DFT results

second intermediate in the aqueous cleavage of the Si-N bond of Si(OSiH3)2(NH2)-NHSiH3 (a cluster model of silicon oxynitride) by acid hydrolysis with H3O⁺, 3 further explicit waters, etchant at 1 mol/L, associative path; at this point: adduct / B3LYP-D4/C-PCM / Si-N bond distance (bond to the leaving group): 1.724 Å
Si(SiH<sub>3</sub>)<sub>2</sub>(NH<sub>2</sub>)–NHSiH<sub>3</sub> in aqueous solution, unreacted, with the bond to be attacked shown as a dash / B3LYP-D4/C-PCM / Si-N bond distance (bond to the leaving group): 1.744 Å
fifth transition state in the aqueous cleavage of the Si-N bond of Si(NH2)2F-NHSiH3 (a cluster model of silicon nitride) by HF with H3PO4, 3 further explicit waters, etchant at 1 mol/L, its parts already together, associative path; at this point: Si-N breaks / B3LYP-D4/C-PCM / Si-N bond distance (bond to the leaving group): 3.012 Å / abs(ν<sub>imag</sub>): 72 cm-1
first TS along the Si-N cleavage path for attack of H<sub>2</sub>SO<sub>4</sub> on the silicon nitride model cluster Si(OH)<sub>3</sub>-N(SiH<sub>3</sub>)<sub>2</sub> (solvent: water), 3 further explicit waters, etchant at 1 mol/L, its parts already together, associative path; at this point: Si-O forms and H transfer / B3LYP-D4/C-PCM / Si-N bond distance (bond to the leaving group): 1.864 Å / abs(ν<sub>imag</sub>): 81 cm-1 / r(Si–O, forming): 2.245 Å / ∠(forming bond, bond to LG): 177 °
intermediate of the gas-phase ligand exchange Nb((CH3)3CN)(N(CH3)2)3 + SiH2Cl2 → Nb((CH3)3CN)(N(CH3)2)2Cl + SiH2ClN(CH3)2, 2S+1 = 1, bonds present: old and new, off-path structure / ωB97X-D3(BJ) / Si–N distance (bond formed in the reaction): 1.97 Å / Mayer bond order (MBO) of the Si–N bond created during the reaction: 0.63
first intermediate (INT1) in the aqueous reaction of HF with SiF<sub>3</sub>-N(SiH<sub>3</sub>)<sub>2</sub> (silicon nitride cluster model, Si-N scission), 3 further explicit waters, etchant at 1 mol/L, associative path; at this point: adduct / B3LYP-D4/C-PCM / Si-N bond distance (bond to the leaving group): 1.731 Å
1st TS for Si-N cleavage with OH⁻(aq) as the etching species and the Si(CH<sub>3</sub>)(OH)<sub>2</sub>-NHSiH<sub>3</sub> cluster standing in for SiCN, 3 further explicit waters, etchant at 1 mol/L, associative path; at this point: Si-O forms / B3LYP-D4/C-PCM / Si-N bond distance (bond to the leaving group): 1.744 Å / abs(ν<sub>imag</sub>): 149 cm-1 / r(Si–O, forming): 2.447 Å / ∠(forming bond, bond to LG): 80 °
third intermediate in the aqueous cleavage of the Si-N bond of Si(NHSiH3)2(NH2)-NH2 (a cluster model of silicon nitride) by water (helped by H2PO4⁻), 3 further explicit waters, etchant at 1 mol/L, associative path; at this point: adduct / B3LYP-D4/C-PCM / Si-N bond distance (bond to the leaving group): 1.971 Å
reactant complex of the gas-phase reaction Ru(cyclo[CHCHCHCHN])(EtCp) + Si(NH2)4 → Ru(EtCp)(NH2) + Si(NH2)3(cyclo[NCHCHCHCH]), singlet; second reactant: a molecular model of an amino group; surface modeled: silicon nitride / ωB97X-D3(BJ) / Si–N distance (bond formed in the reaction): 4.19 Å / Mayer bond order (MBO) of the Si–N bond created during the reaction: 0.00
first transition state in the aqueous cleavage of the Si-N bond of SiF3-NHSiH3 (a cluster model of silicon nitride) by F⁻, no further explicit waters, etchant at 1 mol/L, associative path; at this point: Si-F forms / B3LYP-D4/C-PCM / Si-N bond distance (bond to the leaving group): 1.660 Å / abs(ν<sub>imag</sub>): 108 cm-1 / r(Si–F, forming): 2.780 Å / ∠(forming bond, bond to LG): 65 °
first transition state in the aqueous cleavage of the Si-N bond of Si(OSiH3)2(NH2)-NHSiH3 (a cluster model of silicon oxynitride) by OH⁻, 3 further explicit waters, etchant at 1 mol/L, associative path; at this point: Si-O forms / B3LYP-D4/C-PCM / Si-N bond distance (bond to the leaving group): 1.709 Å / abs(ν<sub>imag</sub>): 71 cm-1 / r(Si–O, forming): 2.733 Å / ∠(forming bond, bond to LG): 76 °
second TS of Si-N bond scission by HCl in aqueous solution (Si(NHSiH<sub>3</sub>)<sub>2</sub>(OH)-NHSiH<sub>3</sub> cluster model of silicon nitride), 3 further explicit waters, etchant at 1 mol/L, its parts already together, associative path; at this point: Si-N breaks / B3LYP-D4/C-PCM / Si-N bond distance (bond to the leaving group): 2.535 Å / abs(ν<sub>imag</sub>): 130 cm-1
second transition state in the aqueous cleavage of the Si-N bond of Si(NH2)3-NHSi(NH2)3 (a cluster model of silicon nitride) by water, 3 further explicit waters, in pure water, associative path; at this point: 2 H transfers / B3LYP-D4/C-PCM / Si-N bond distance (bond to the leaving group): 1.910 Å / abs(ν<sub>imag</sub>): 892 cm-1
transition state of the gas-phase reaction Si(CH3)2(N(CH3)2)2 + Si(NH2)4 → Si(CH3)2(NH2)(N(CH3)2) + Si(NH2)3(N(CH3)2), singlet path, step 1 of 2; second reactant: a molecular model of an amino group; surface modeled: silicon nitride / ωB97X-D3(BJ) / Si-N distance (shorter bond that the reaction breaks): 1.81 Å / Si-N Mayer bond order (shorter bond that the reaction breaks): 0.99 / Si-N distance (longer bond that the reaction breaks): 1.82 Å / Si-N Mayer bond order (longer bond that the reaction breaks): 0.83 / Si–N bond length (shorter bond formed by the reaction): 2.39 Å / bond order from Mayer analysis of the shorter Si–N bond formed on going from reactants to products: 0.28
first saddle point along the path for aqueous-phase Si–N cleavage by HF<sub>2</sub>⁻ in a Si(NH<sub>2</sub>)<sub>2</sub>(OH)–NH<sub>2</sub> cluster representing silicon nitride, 3 further explicit waters, etchant at 1 mol/L, associative path; at this point: Si-F forms / B3LYP-D4/C-PCM / Si-N bond distance (bond to the leaving group): 1.688 Å / abs(ν<sub>imag</sub>): 129 cm-1 / r(Si–F, forming): 2.437 Å / ∠(forming bond, bond to LG): 78 °
intermediate in the aqueous cleavage of the Si-N bond of Si(OH)3-NHSiF3 (a cluster model of silicon nitride) by F⁻, 3 further explicit waters, etchant at 1 mol/L, associative path; at this point: adduct / B3LYP-D4/C-PCM / Si-N bond distance (bond to the leaving group): 1.755 Å / Si–F bond distance (new bond): 1.798 Å / angle between the newly bound group and the leaving group at the reaction center: 85 °
intermediate INT1 of aqueous-phase Si–N bond scission by HF<sub>2</sub>⁻ in the Si3N4 model cluster Si(NH<sub>2</sub>)(OH)<sub>2</sub>-NH<sub>2</sub>, 3 further explicit waters, etchant at 1 mol/L, associative path; at this point: adduct / B3LYP-D4/C-PCM / Si-N bond distance (bond to the leaving group): 1.749 Å / Si–F bond distance (new bond): 1.716 Å / angle between the newly bound group and the leaving group at the reaction center: 91 °
third intermediate in the aqueous cleavage of the Si-N bond of Si(NHSiH3)3-NH2 (a cluster model of silicon nitride) by water (helped by H3PO4), 3 further explicit waters, etchant at 1 mol/L, associative path; at this point: adduct / B3LYP-D4/C-PCM / Si-N bond distance (bond to the leaving group): 1.973 Å
fourth intermediate in the aqueous cleavage of the Si-N bond of Si(NH2)3-N(CH3)SiH3 (a cluster model of SiCN) by HF with H3O⁺, 3 further explicit waters, etchant at 1 mol/L, its parts already together, associative path; at this point: adduct / B3LYP-D4/C-PCM / Si-N bond distance (bond to the leaving group): 1.962 Å
product complex of the gas-phase reaction Si(CH3)3(NHSi(CH3)3) + Si(OH)3(Si(OH)3) → Si(CH3)3(Si(OH)3) + Si(CH3)3(NHSi(OH)3), singlet; second reactant: a molecular model of an oxygen vacancy, which is an Si-Si bond; surface modeled: silica / ωB97X-D3(BJ) / Si-N internuclear distance for the bond broken in going from reactants to products: 4.70 Å / Si-N Mayer bond order (bond broken by the reaction): 0.00 / breaking Si–Si bond length: 4.29 Å / Mayer bond order of the breaking Si–Si bond: 0.00 / Si–Si distance (bond formed in the reaction): 2.33 Å / Si–Si Mayer bond order (bond formed in the reaction): 0.89
first transition state in the aqueous cleavage of the Si-N bond of SiF2-NH in the ring SiF2NH(SiH2NH)2 (a cluster model of silicon nitride) by HF2⁻, 3 further explicit waters, etchant at 1 mol/L, associative path; at this point: Si-F forms and H transfer / B3LYP-D4/C-PCM / Si-N bond distance (bond to the leaving group): 1.716 Å / abs(ν<sub>imag</sub>): 125 cm-1 / r(Si–F, forming): 2.415 Å / ∠(forming bond, bond to LG): 76 °
the first transition state in the aqueous cleavage of the Si-N bond of Si(NH2)3-NHSiH3 (a cluster model of silicon nitride) by water (helped by HF), 3 further explicit waters, etchant at 1 mol/L, associative path; at this point: Si-O forms / B3LYP-D4/C-PCM / Si-N bond distance (bond to the leaving group): 1.709 Å / abs(ν<sub>imag</sub>): 110 cm-1 / r(Si–O, forming): 2.325 Å / ∠(forming bond, bond to LG): 85 °
the first transition state in the aqueous cleavage of the Si-N bond of SiH(NH2)2-NHSiH3 (a cluster model of hydrogen-rich nitride or polysilazane) by F⁻, 3 further explicit waters, etchant at 1 mol/L, associative path; at this point: Si-F forms / B3LYP-D4/C-PCM / Si-N bond distance (bond to the leaving group): 1.735 Å / abs(ν<sub>imag</sub>): 124 cm-1 / r(Si–F, forming): 2.401 Å / ∠(forming bond, bond to LG): 80 °
second transition state in the aqueous cleavage of the Si-N bond of Si(OSiH3)(NH2)2-NHSiH3 (a cluster model of silicon oxynitride) by F⁻, 3 further explicit waters, etchant at 1 mol/L, associative path; at this point: H transfer / B3LYP-D4/C-PCM / Si-N bond distance (bond to the leaving group): 1.934 Å / abs(ν<sub>imag</sub>): 860 cm-1